Simulation summary

| Compound | Symmetry | Method | Remark | Result |
|---|---|---|---|---|
| Hf2InGe | P4/mmm, tetragonal | DFT (LDA) | doubtful: it includes the strain energy of another functional's geometry | formation energy from the elements -0.39 eV/atom |
| RbKGe2H6 | Pm, monoclinic | DFT-PBEsol | - | VRH shear modulus G 7.62 GPa; polycrystalline Young's modulus (Hill) 19.08 GPa; Poisson's ratio from the Hill-averaged bulk and shear moduli 0.252; aggregate compressional wave velocity V_P 2.916 km/s; polycrystalline shear wave velocity 1.680 km/s |